Simulation summary

In4GaBSb6 (space group Cm) by rSCAN -> theoretical band gap 0.0 eV
TaTiRu2 (space group P4/mmm), +1.5% shear strain between [110] and [001] by PBEsol (remark: doubtful) -> near-Fermi-level density of states (DOS, window half-width ≈ 0.2 eV) 0.854 states/eV per atom
Al5BAs6 (space group P3m1) by MACE-MPA-0 (machine-learned potential) -> cell volume per atom 22 Å^3/atom
MnRuCo2Ni4 (space group Pmm2) by PBEsol -> E_form 0.1 eV per atom
CaMgTe2 (space group P3m1), +3.6% biaxial strain in the (0001) plane by PBEsol -> cell volume per atom 39 Å^3/atom
ZrSi3O8 (space group C2) by PBEsol -> calculated density 2.338 g/cm³, mean nearest-neighbor separation 1.649 Å, lattice parameter a 7.487 Å, lattice constant b 7.621 Å, lattice parameter c 7.554 Å, conventional unit cell angle β 90.03 °
rutile NbO2 (space group P42/mnm) by PBE -> E_form -2.5 eV per atom [experiment: formation enthalpy = -797 kJ/mol, or -2.75 eV/atom (rutile type)]
Mn2PtGa (space group Pmmm) by PBEsol -> E_form -0.2 eV per atom
TaV4Al3 (space group I4/mcm) by PBE -> total magnetic moment per atom 0.0 μB/atom
YMnAs (space group Cmcm) by PBE -> total magnetic moment per atom 0.0 μB/atom
SiGe5 (space group P21) by PBEsol -> cell volume per atom 20 Å^3/atom
GaIn2N3 (space group P3m1) by MACE-MPA-0 (machine-learned potential) -> E_form -0.1 eV per atom
In3GaTe2Se2 (space group P3m1), -2.4% biaxial strain in the (0001) plane by PBE+D3(BJ) -> lattice strain Δd/d0 of the (0001) planes 1.574 %
ordered Cd0.2Hg0.8S (space group P3m1) by PBEsol -> calculated density 7.029 g/cm³, mean nearest-neighbor separation 2.543 Å, lattice parameter a 4.160 Å, lattice parameter c 33.89 Å, mean distance between the mercury site and the 4 closest atoms 2.549 Å
η2-AlCu (space group C2/m), -2.4% biaxial strain in the (100) plane by EAM (force field) -> strain energy Es 11.17 meV/atom, average in-plane normal stress (+ tensile, − compressive) -5.499 GPa
InAl2Sb3 (space group P1) by r2SCAN -> longest Sb bond length in the first coordination shell 2.818 Å